cubic indium arsenide in F-43m, Pb-on-In substitution (Pb<sub>In</sub>), charge +1, no free-carrier scattering, 1e20 defects/cm³ | PBEsol (partly with r2SCAN force constants) + T-matrix and Boltzmann transport (remark: the same calculation in r2SCAN missed its lab check on dopants that give free carriers; the host's gap nearly or wholly closes in this functional) | lattice thermal conductivity κ<sub>L</sub> at 300 K in the mass-only approximation for defect scattering 15.1 W/(m K)
cubic zinc telluride, O-on-Te substitution (O<sub>Te</sub>), neutral, O relaxed off the site | HSE06 (partly with r2SCAN force constants) + T-matrix and Boltzmann transport (remark: the same calculation in r2SCAN missed its lab check) | phononic thermal conductivity at 300 K with 1 × 10¹⁷ defects per cubic centimeter 17.9 W/(m K) | lattice thermal conductivity κ<sub>L</sub> (300 K, 1e18 defects/cm³) 17.5 W/(m K) | κ<sub>L</sub> at 300 K with 1 × 10¹⁹ defects/cm³ 14.9 W/(m K) | phononic thermal conductivity at 300 K with 1 × 10²⁰ defects per cubic centimeter 8.14 W/(m K) | lattice thermal conductivity at 300 K for a defect concentration of 1 × 10²¹ cm⁻³ 2.78 W/(m K)
rutile SnO2 in P42/mnm, As on O's site, charge +3, As relaxed off the site, like an interstitial beside a vacancy, no free-carrier scattering, 1e20 defects/cm³, averaged over directions | r2SCAN + T-matrix and Boltzmann transport (remark: this method missed its lab check on dopants that give free carriers) | lattice thermal conductivity κ<sub>L</sub> at 300 K in the mass-only approximation for defect scattering 42.4 W/(m K)
beta-silicon carbide, Br-on-C substitution (Br<sub>C</sub>), charge +1, no free-carrier scattering, 1e20 defects/cm³ | HSE06 (partly with r2SCAN force constants) + T-matrix and Boltzmann transport (remark: the same calculation in r2SCAN missed its lab check on dopants that give free carriers; may not be converged in the phonon mesh; from a small supercell, whose images affect the defect strongly) | lattice thermal conductivity κ<sub>L</sub> at 300 K in the mass-only approximation for defect scattering 234 W/(m K)
corundum-type gallium oxide, La-on-Ga substitution (La<sub>Ga</sub>), neutral, La relaxed off the site, 1e20 defects/cm³, averaged over directions | r2SCAN + T-matrix and Boltzmann transport (remark: this method missed its lab check; the change in the bonds probably reaches beyond the atoms calculated) | lattice thermal conductivity κ<sub>L</sub> at 300 K in the mass-only approximation for defect scattering 15.2 W/(m K) | LTC at 300 K with the defect modelled solely by changes in interatomic force constants 14.4 W/(m K)
carbon in Fd-3m, F interstitial (F<sub>i</sub>), charge -1, no free-carrier scattering, 1e20 defects/cm³ | HSE06 (partly with r2SCAN force constants) + T-matrix and Boltzmann transport (remark: the same calculation in r2SCAN missed its lab check on dopants that give free carriers; may not be converged in the phonon mesh; from a small supercell, whose images affect the defect strongly; rough, as an atom is too loosely held to be harmonic) | lattice thermal conductivity (T = 300 K, boundary mean free path Λ<sub>b</sub> = 20 nm) 66.8 W/(m K) | lattice thermal conductivity (T = 300 K, boundary mean free path Λ<sub>b</sub> = 100 nm) 205 W/(m K) | lattice thermal conductivity (T = 300 K, boundary mean free path Λ<sub>b</sub> = 1000 nm) 550 W/(m K)
indium gallium zinc oxide in R3m, Pb-on-Zn substitution (Pb<sub>Zn</sub>), ordered model, charge +2, no free-carrier scattering, 1e20 defects/cm³, averaged over directions | r2SCAN + T-matrix and Boltzmann transport (remark: this method missed its lab check on dopants that give free carriers; the defect's scattering is probably a little low; the real, disordered material conducts heat much less well) | lattice thermal conductivity (T = 300 K, boundary mean free path Λ<sub>b</sub> = 20 nm) 4.66 W/(m K) | lattice thermal conductivity (T = 300 K, boundary mean free path Λ<sub>b</sub> = 100 nm) 7.21 W/(m K) | lattice thermal conductivity (T = 300 K, boundary mean free path Λ<sub>b</sub> = 1000 nm) 11.1 W/(m K)
AlSb in F-43m, Ge on Al's site, charge -1, Ge relaxed off the site, like an interstitial beside a vacancy, no free-carrier scattering, 1e20 defects/cm³ | PBEsol (partly with r2SCAN force constants) + T-matrix and Boltzmann transport (remark: the same calculation in r2SCAN missed its lab check on dopants that give free carriers; the defect's scattering is probably a little low; from a small supercell, whose images affect the defect strongly) | lattice thermal conductivity (T = 300 K, boundary mean free path Λ<sub>b</sub> = 20 nm) 3.17 W/(m K) | lattice thermal conductivity (T = 300 K, boundary mean free path Λ<sub>b</sub> = 100 nm) 5.38 W/(m K) | lattice thermal conductivity (T = 300 K, boundary mean free path Λ<sub>b</sub> = 1000 nm) 8.97 W/(m K)
zinc-blende GaAs in F-43m, Cr on Ga's site, neutral, 3 unpaired electrons | HSE06 (partly with r2SCAN force constants) + T-matrix and Boltzmann transport (remark: the same calculation in r2SCAN missed its lab check; leaves out scattering by the defect's spin or reorientation; rough, as its electronic state depends on the k-points; rough, as an atom is too loosely held to be harmonic) | phononic thermal conductivity at 300 K with 1 × 10¹⁷ defects per cubic centimeter 45.3 W/(m K) | lattice thermal conductivity κ<sub>L</sub> (300 K, 1e18 defects/cm³) 42.2 W/(m K) | κ<sub>L</sub> at 300 K with 1 × 10¹⁹ defects/cm³ 33.0 W/(m K) | phononic thermal conductivity at 300 K with 1 × 10²⁰ defects per cubic centimeter 16.6 W/(m K) | lattice thermal conductivity at 300 K for a defect concentration of 1 × 10²¹ cm⁻³ 4.47 W/(m K)
monoclinic zirconia, Si-on-Zr substitution (Si<sub>Zr</sub>), neutral, Si relaxed off the site, 1e20 defects/cm³, averaged over directions | HSE06 (partly with r2SCAN force constants) + T-matrix and Boltzmann transport (remark: the same calculation in r2SCAN missed its lab check; the host's anharmonic force constants fit less well than usual) | lattice thermal conductivity (T = 300 K, boundary mean free path Λ<sub>b</sub> = 20 nm) 4.30 W/(m K) | lattice thermal conductivity (T = 300 K, boundary mean free path Λ<sub>b</sub> = 100 nm) 5.98 W/(m K) | lattice thermal conductivity (T = 300 K, boundary mean free path Λ<sub>b</sub> = 1000 nm) 7.76 W/(m K)
wurtzite gallium nitride, Cr-on-Ga substitution (Cr<sub>Ga</sub>), neutral, 3 unpaired electrons, averaged over directions | r2SCAN + T-matrix and Boltzmann transport (remark: this method missed its lab check; leaves out scattering by the defect's spin or reorientation) | phononic thermal conductivity at 300 K with 1 × 10¹⁷ defects per cubic centimeter 240 W/(m K) | lattice thermal conductivity κ<sub>L</sub> (300 K, 1e18 defects/cm³) 237 W/(m K) | κ<sub>L</sub> at 300 K with 1 × 10¹⁹ defects/cm³ 211 W/(m K) | phononic thermal conductivity at 300 K with 1 × 10²⁰ defects per cubic centimeter 128 W/(m K) | lattice thermal conductivity at 300 K for a defect concentration of 1 × 10²¹ cm⁻³ 41.5 W/(m K)
β-silicon nitride, Se-on-N substitution (Se<sub>N</sub>), 2c (on the threefold axis) N site, charge -1, no free-carrier scattering, 1e20 defects/cm³, averaged over directions | PBEsol (partly with r2SCAN force constants) + T-matrix and Boltzmann transport (remark: the same calculation in r2SCAN missed its lab check on dopants that give free carriers; may not be converged in the phonon mesh; this method makes the pure crystal's conductivity far too high) | lattice thermal conductivity κ<sub>L</sub> at 300 K in the mass-only approximation for defect scattering 91.6 W/(m K)
wurtzite zinc oxide in P6<sub>3</sub>mc, B interstitial (B<sub>i</sub>), charge +3, no free-carrier scattering, 1e20 defects/cm³, averaged over directions | HSE06 (partly with r2SCAN force constants) + T-matrix and Boltzmann transport (remark: the same calculation in r2SCAN missed its lab check on dopants that give free carriers; the defect's scattering is probably a little low; rough, as an atom is too loosely held to be harmonic) | lattice thermal conductivity (T = 300 K, boundary mean free path Λ<sub>b</sub> = 20 nm) 7.15 W/(m K) | lattice thermal conductivity (T = 300 K, boundary mean free path Λ<sub>b</sub> = 100 nm) 10.6 W/(m K) | lattice thermal conductivity (T = 300 K, boundary mean free path Λ<sub>b</sub> = 1000 nm) 13.6 W/(m K)
wurtzite aluminum nitride, Zr-on-Al substitution (Zr<sub>Al</sub>), charge -1, 2 unpaired electrons, no free-carrier scattering, 1e20 defects/cm³, averaged over directions | PBEsol (partly with r2SCAN force constants) + T-matrix and Boltzmann transport (remark: the same calculation in r2SCAN missed its lab check on dopants that give free carriers; the defect's scattering is probably a little low; leaves out scattering by the defect's spin or reorientation; from a small supercell, whose images affect the defect strongly) | lattice thermal conductivity (T = 300 K, boundary mean free path Λ<sub>b</sub> = 20 nm) 24.7 W/(m K) | lattice thermal conductivity (T = 300 K, boundary mean free path Λ<sub>b</sub> = 100 nm) 45.1 W/(m K) | lattice thermal conductivity (T = 300 K, boundary mean free path Λ<sub>b</sub> = 1000 nm) 67.0 W/(m K)
cubic boron phosphide, Mo-on-B substitution (Mo<sub>B</sub>), neutral, 1 unpaired electron | r2SCAN + T-matrix and Boltzmann transport (remark: this method missed its lab check; leaves out scattering by the defect's spin or reorientation; rough, as its electronic state depends on the k-points) | phononic thermal conductivity at 300 K with 1 × 10¹⁷ defects per cubic centimeter 465 W/(m K) | lattice thermal conductivity κ<sub>L</sub> (300 K, 1e18 defects/cm³) 425 W/(m K) | κ<sub>L</sub> at 300 K with 1 × 10¹⁹ defects/cm³ 304 W/(m K) | phononic thermal conductivity at 300 K with 1 × 10²⁰ defects per cubic centimeter 129 W/(m K)
rutile germanium dioxide, Al interstitial (Al<sub>i</sub>), charge +3, no free-carrier scattering, 1e20 defects/cm³, averaged over directions | HSE06 (partly with r2SCAN force constants) + T-matrix and Boltzmann transport (remark: the same calculation in r2SCAN missed its lab check on dopants that give free carriers; the defect's scattering is probably a little low) | κ<sub>L</sub> (300 K, massless defect, IFC perturbation only) 31.7 W/(m K)